Simulation summary

Crystal  Symmetry  Theory  Result
V4MoAl  P4/mmm  r2SCAN meta-GGA  Im ε_inter at ħω = 3 eV 20; Im ε_inter at ħω = 5 eV 11
Al₃AuNiPtZr₃  No. 174  r2SCAN meta-GGA  Im ε_inter at ħω = 3 eV 13; Im ε_inter at ħω = 5 eV 8.8
Ni5Zn2Sn  I4/mmm  r2SCAN meta-GGA  Im ε_inter at ħω = 0.5 eV 46; Im ε_inter at ħω = 0.75 eV 37; Im ε_inter at ħω = 1 eV 38; Im ε_inter at ħω = 1.25 eV 39; Im ε_inter at ħω = 1.5 eV 27; Im ε_inter at ħω = 2 eV 13
BiPt₉Y₂  No. 123  r2SCAN meta-GGA  Im ε_inter at ħω = 3 eV 23; Im ε_inter at ħω = 5 eV 11
B₂TiW₂  No. 127  r2SCAN meta-GGA  Im ε_inter at ħω = 0.5 eV 51; Im ε_inter at ħω = 0.75 eV 52; Im ε_inter at ħω = 1 eV 45; Im ε_inter at ħω = 1.25 eV 38; Im ε_inter at ħω = 1.5 eV 31; Im ε_inter at ħω = 2 eV 28
Pt3As2  C2/c  r2SCAN meta-GGA  Im ε_inter at ħω = 0.5 eV 81; Im ε_inter at ħω = 0.75 eV 69; Im ε_inter at ħω = 1 eV 50; Im ε_inter at ħω = 1.25 eV 37; Im ε_inter at ħω = 1.5 eV 30; Im ε_inter at ħω = 2 eV 21
CoNb₂Ni₃  No. 194  r2SCAN meta-GGA  Im ε_inter at ħω = 0.5 eV 119; Im ε_inter at ħω = 0.75 eV 81; Im ε_inter at ħω = 1 eV 61; Im ε_inter at ħω = 1.25 eV 58; Im ε_inter at ħω = 1.5 eV 43; Im ε_inter at ħω = 2 eV 29
Ca3Rh4Si4  I-43m  r2SCAN meta-GGA  Im ε_inter at ħω = 0.5 eV 71; Im ε_inter at ħω = 0.75 eV 63; Im ε_inter at ħω = 1 eV 42; Im ε_inter at ħω = 1.25 eV 21; Im ε_inter at ħω = 1.5 eV 14; Im ε_inter at ħω = 2 eV 10
CaLa₂Zn₈  No. 71  r2SCAN meta-GGA  Im ε_inter at ħω = 3 eV 9.4; Im ε_inter at ħω = 5 eV 6.5
Ag₂Ga₂Mg₃  No. 71  r2SCAN meta-GGA  Im ε_inter at ħω = 3 eV 9.6; Im ε_inter at ħω = 5 eV 2.5
HfZr  No. 187  r2SCAN meta-GGA  Im ε_inter at ħω = 3 eV 19; Im ε_inter at ħω = 5 eV 7.7
Fe₂MnSn  No. 107  r2SCAN meta-GGA  Im ε_inter at ħω = 0.5 eV 73; Im ε_inter at ħω = 0.75 eV 47; Im ε_inter at ħω = 1 eV 39; Im ε_inter at ħω = 1.25 eV 26; Im ε_inter at ħω = 1.5 eV 23; Im ε_inter at ħω = 2 eV 23
CoInLa₂Sn  No. 123  r2SCAN meta-GGA  Im ε_inter at ħω = 0.5 eV 40; Im ε_inter at ħω = 0.75 eV 37; Im ε_inter at ħω = 1 eV 43; Im ε_inter at ħω = 1.25 eV 35; Im ε_inter at ħω = 1.5 eV 21; Im ε_inter at ħω = 2 eV 17
Ba3Ag3Al8  Immm  r2SCAN meta-GGA  Im ε_inter at ħω = 3 eV 13; Im ε_inter at ħω = 5 eV 5.0
Ag₂Au₁₀Sr  No. 69  r2SCAN meta-GGA  Im ε_inter at ħω = 3 eV 7.4; Im ε_inter at ħω = 5 eV 4.9
AsLaPd₂Sn  No. 129  r2SCAN meta-GGA  Im ε_inter at ħω = 0.5 eV 50; Im ε_inter at ħω = 0.75 eV 42; Im ε_inter at ħω = 1 eV 31; Im ε_inter at ħω = 1.25 eV 25; Im ε_inter at ħω = 1.5 eV 16; Im ε_inter at ħω = 2 eV 14
GaS₂Se₃Y₆  No. 12  r2SCAN meta-GGA  Im ε_inter at ħω = 0.5 eV 20; Im ε_inter at ħω = 0.75 eV 11; Im ε_inter at ħω = 1 eV 7.1; Im ε_inter at ħω = 1.25 eV 6.4; Im ε_inter at ħω = 1.5 eV 8.6; Im ε_inter at ħω = 2 eV 6.6
Pd  No. 229  r2SCAN meta-GGA  Im ε_inter at ħω = 0.5 eV 32; Im ε_inter at ħω = 0.75 eV 28; Im ε_inter at ħω = 1 eV 30; Im ε_inter at ħω = 1.25 eV 24; Im ε_inter at ħω = 1.5 eV 20; Im ε_inter at ħω = 2 eV 13
LaNiAuGa2  P4/nmm  r2SCAN meta-GGA  Im ε_inter at ħω = 3 eV 9.3; Im ε_inter at ħω = 5 eV 8.6
Co₂FeMn  No. 123  r2SCAN meta-GGA  Im ε_inter at ħω = 3 eV 20; Im ε_inter at ħω = 5 eV 6.0
In₂PtRh  No. 123  r2SCAN meta-GGA  Im ε_inter at ħω = 3 eV 12; Im ε_inter at ħω = 5 eV 8.7
Ge₂NiPt  No. 31  r2SCAN meta-GGA  Im ε_inter at ħω = 0.5 eV 54; Im ε_inter at ħω = 0.75 eV 32; Im ε_inter at ħω = 1 eV 20; Im ε_inter at ħω = 1.25 eV 21; Im ε_inter at ħω = 1.5 eV 22; Im ε_inter at ħω = 2 eV 22
Au₆CuSn  No. 12  r2SCAN meta-GGA  Im ε_inter at ħω = 3 eV 8.8; Im ε_inter at ħω = 5 eV 5.3
Ru₂ScTa  No. 51  r2SCAN meta-GGA  Im ε_inter at ħω = 0.5 eV 28; Im ε_inter at ħω = 0.75 eV 30; Im ε_inter at ħω = 1 eV 27; Im ε_inter at ħω = 1.25 eV 24; Im ε_inter at ħω = 1.5 eV 25; Im ε_inter at ħω = 2 eV 26